{"compound": "hydrogen interstitial (H_i) in low-density amorphous InGaZnO4, density 4.75 g/cc", "method": "HSE06", "remark": "a learned potential made the glass; not checked against measurements", "standard deviation across sites of the minimum activation energy for a single proton jump to another O, in the +1 charge state [eV]": 0.27}